First-principles data

| Formula | Space group | System | Functional | Mean density of states in a window of roughly ±0.2 eV centred on EF [states/eV per atom] |
|---|---|---|---|---|
| WMoN | R3m | (11-20) surface, 7.2 Å film | DFT-PBEsol | 0.802 |